First-principles data

Cd6Se5Te in P-3m1 by GGA-PBEsol → mean atomic volume 23.1 Å³ per atom